DFT results

PBE0-D3(BJ)/SMD//B3LYP-D4 run on aqueous reaction Si(NHSiH3)(OSiH3)(OH)-OSiH3 + H3O⁺ (acid hydrolysis of the Si-O bond, silicon oxynitride cluster model), 3 further explicit waters, etchant at 1 mol/L, associative path (remark: this method missed its lab check) finished: free energy of the pre-reaction complex with respect to the isolated reactants at 25 °C = 24.0 kJ mol⁻¹, Gibbs free energy of the first transition state (Si-O bond formation) relative to the separated reactants at 25 °C = 52.1 kJ mol⁻¹, G_rel of the 1st intermediate (adduct, T = 25 °C, referenced to separated reactants) = 32.5 kJ mol⁻¹, ΔG(IM2) relative to isolated reactants (adduct, T = 25 °C) = 39.7 kJ mol⁻¹, Gibbs energy ΔG of transition state 3 (hydrogen transfer step) with respect to infinitely separated reactants at 25 °C = 49.2 kJ mol⁻¹, relative Gibbs energy of intermediate 3 (adduct, 25 °C, separated reactants = 0) = 51.4 kJ mol⁻¹
DFT (r2SCAN) run on amorphous InGaZnO4 generated with a cooling rate of 270 K/ps, O atom (bonded to 1 In, 2 Ga and 1 Zn; 3.88 Å from the defect) at interstitial H (charge -1; as a hydroxyl; nearest metals Zn at 2.4 Å, Ga at 2.4 Å, Ga at 2.8 Å, Ga at 3.4 Å and Ga at 3.6 Å) (remark: such values missed their lab check; a learned potential made the glass; metals trap two of the electrons, and in HSE06 such forms are almost never as stable as charge +1; includes a lasting rearrangement of the glass) finished: C_Q(¹⁷O) = -2.82 MHz, quadrupole asymmetry parameter η = 0.32
harmonic transition-state theory on optB88-vdW//rev-vdW-DF2 run on the reaction CH3C(O)CHC(CH2)O* + O* → CH2C(O)CHC(CH2)O* + OH* on Ru(10-15) (remark: the same calculation in rev-vdW-DF2 missed its lab check on barriers) finished: log10 of the site-normalized forward rate constant in s⁻¹ at unit coverages, 200 °C = -2.3, log10 of the site-normalized forward rate constant in s⁻¹ at unit coverages, 300 °C = 0.2, log10 of the site-normalized forward rate constant in s⁻¹ at unit coverages, 400 °C = 1.9, log10(k_rev/s⁻¹) at 300 °C, per site at unit coverages = -1.1
ωB97M-V//r2SCAN+rVV10 run on GeH4(ads) on freestanding ML-MoS2, coverage 0.72 per nm², intact (remark: not checked against measurements) finished: E_slab+ads − E_slab − E_ads,free = -0.23 eV
PBEsol on r2SCAN+rVV10 geometries run on isolated slab with 8 metal-atom layers built from bulk P21/c Hf0.5Zr0.5O2 in the (111) orientation, Hf and Zr in alternate planes, with 4 H2O taken up on each face per 49 Å² cell (remark: the same calculation in r2SCAN+rVV10 missed its lab check) finished: γ_surf (mean of both faces, relative to the crystal and free H2O at 0 K) = -0.2 J m⁻², adsorption energy per H2O relative to the bare film (negative if favorable) = -1.204 eV
transition-state theory on r2SCAN+rVV10 run on a-SiO2 after densification, reaction Si-O + HF → Si-F + H-O of one molecule with one Si-O bond, at one 1.62 Å bond picked as typical, with the attacked Si bonded to 4 O, and the leaving O to 2 Si at an angle of 139° to the bond (remark: not checked against measurements; the glass is a bond-switching model; may be several orders of magnitude too high; rough, as the saddle's unstable mode wasn't resolved; the attacked bond doesn't fully break; no tunnelling or back reaction) finished: log10 of the rate constant in s⁻¹ from the pre-reaction complex at 25 °C = -5.8, log10 of the reaction rate per bond in s⁻¹ at 25 °C, in equilibrium with the gas at 1 bar = -12.5
r2SCAN+rVV10 run on amorphous Si3N4 with 4.3 NH2 and 4.3 NH per 100 Å² of surface, reaction N-H* + AlHMe2 → N-AlHMe* + CH4 (AlHMe2 = hydridodimethylaluminium), 1.16 nm² cell (remark: one patch of a glass that a learned potential made; the slab has a lower form) finished: Bader charge of the reacting Al atom at the transition state = 2.41 e, Bader charge of the reacting C atom at the transition state = -0.61 e
HSE06 on r2SCAN geometries run on amorphous In-Ga-Zn-O (In:Ga:Zn = 10:1:1), O atom (bonded to 3 In and 1 Ga; 2.67 Å from the defect) at interstitial H (charge +1; as a hydroxyl; nearest metals In at 2.5 Å, In at 2.7 Å, Ga at 2.7 Å, In at 2.8 Å and In at 2.9 Å) (remark: such values missed their lab check; a learned potential made the glass; includes a lasting rearrangement of the glass) finished: C_Q(¹⁷O) = -2.09 MHz
CCSD(T)//PBE0-D3(BJ) run on gas-phase reaction MoCl(OH)4 → MoCl(OH)3 + OH (remark: not checked against measurements) finished: BDE_298 = 310.1 kJ mol⁻¹
HSE06 on r2SCAN geometries run on amorphous In-Ga oxide (In:Ga = 2:1), O atom (bonded to 4 In; 2.70 Å from the defect) at interstitial H (charge -1; as H on metal; nearest metals In at 1.9 Å, In at 1.9 Å, In at 2.8 Å, In at 3.0 Å and In at 3.3 Å) (remark: such values missed their lab check; a learned potential made the glass; usually not the lowest form at this charge; includes a lasting rearrangement of the glass) finished: C_Q(¹⁷O) = 2.69 MHz
detailed balance with unit sticking on r2SCAN+rVV10//rev-vdW-DF2 run on Mo(CO)6/Mo(110) (remark: the same calculation in rev-vdW-DF2 missed its lab check on binding energies) finished: log10(k_des/s⁻¹) at 200 °C = -37.0, log10(k_des/s⁻¹) at 300 °C = -27.1, log10(k_des/s⁻¹) at 400 °C = -20.3
transition-state theory on optB88-vdW//r2SCAN+rVV10 run on a-Al2O3 with an OH site density of 7.2 sites/nm², reaction W(CO)6 → W(CO)5* + CO at a full inhibitor layer of (dimethylamino)trimethylsilane (bound by SiMe3(NMe2) + H* → SiC3H9* + C2H7N; 2.7 per nm²), less one molecule per cell,, 1.11 nm² cell, gas at 10 Pa (remark: not checked against measurements; one patch of a glass that a learned potential made; the slab has a lower form; with estimated vibrations) finished: log10 of the net rate per site in s⁻¹ at 150 °C, ignoring competing reactions = -8.8, log10 of the net rate per site in s⁻¹ at 250 °C, ignoring competing reactions = -7.4, log10 of the net rate per site in s⁻¹ at 350 °C, ignoring competing reactions = -6.4
r2SCAN+rVV10 run on Si(001)-2×1 with adsorbed H on all spectator sites, band of the Si-H stretch of SiH bonded to Ge and two Si (one mode per cell) at the reacting site after the step SiH4(g) → SiH3* + H* (at the two atoms of one dimer (bare Si and bare Ge)), 2.4 nm² cell (remark: the product may have lower forms) finished: average interatomic distance in the bonds that stretch = 1.493 angstrom, Cartesian spring constant between the bonded atoms along the internuclear axis = 16.1 eV/Å²
transition-state theory on ωB97M-V//PBE0-D3(BJ) with Lindemann falloff run on gas-phase reaction Al(CH3CH(CH2)CH3)2(CH2CHCH2) → AlH(CH3CH(CH2)CH3)(CH2CHCH2) + CH3C(CH2)CH3 (remark: this method missed its lab check on main-group rates; a bond opens before this saddle, over an unknown barrier) finished: log10 of the upper-bound rate coefficient in s⁻¹ (300 °C, 100 Pa N2 buffer gas) = 2.7
r2SCAN-D4/SMD//B3LYP-D4 with no outer waters run on the aqueous conversion of [Ti(H3SiO4)(OH)5]²⁻ (octahedral, singlet, ligand bound by 1 O, protonated at O ×3) to [TiO(H3SiO4)(OH)3]²⁻ (square pyramidal, singlet, ligand bound by 1 O, protonated at O ×3), balanced by liquid water; ligand, in any protonation state: silicate (remark: not checked against measurements) finished: ΔG° at 25 °C = -11.3 kJ mol⁻¹
hybrid DFT (HSE06) run on monoclinic HfO2 in P21/c, P on O's site, charge +2, spin 1/2, on the O site with 3 Hf at a mean 2.08 Å, about C1 symmetry, nucleus: Hf with 6 O at 2.03 to 2.27 Å and 1 P at 2.82 Å, 2.82 Å from the atom with the most spin (remark: this charge is never the stable one) finished: N↑ − N↓ in the atom's Voronoi cell = 0.081 electrons, Ns↑ − Ns↓ in the atom's PAW sphere = 0.001 electrons, p-projected spin magnetization within the atom's PAW sphere = 0.005 electrons, d-orbital spin population in the atom's PAW sphere = 0.041 electrons